Calculated properties

compound & symmetry & functional & result \\
\hline
Na$_2$TlTaSe$_4$ & I$\bar{4}$2m & HSE06 hybrid DFT & calculated direct band gap 2.51 eV \\
K$_3$NaAu$_2$As$_2$ & P2$_1$/m & r2SCAN+rVV10 & static dielectric constant ε$_0$ 14.3 \\